Simulation summary

gaseous PtMe3(NH2)⁻, doublet, anion of: amidotrimethylplatinum
functional: ωB97X-D3(BJ)
zero-point energy EZP: 3.589 eV

gaseous Ti(NMe2)3(O2CH)⁺, doublet, cation of: tris(dimethylamido)(formato)titanium
functional: ωB97X-D3(BJ)
zero-point energy EZP: 7.376 eV